Crystal	Theory	Remark	Electronic reaction energy [eV]	Reaction free energy with each gas at 1 bar (200 °C) [eV]	Reaction free energy with each gas at 1 bar (300 °C) [eV]	Reaction free energy with each gas at 1 bar (400 °C) [eV]
reaction TaCl5(g) + 11 SiH2Cl2(g) → TaSi2(s) + 9 SiHCl3(g) + 13/2 H2(g)	RPBE//rev-vdW-DF2	this method missed its lab check, putting depositions too far uphill	-1.21	-2.66	-2.90	-3.17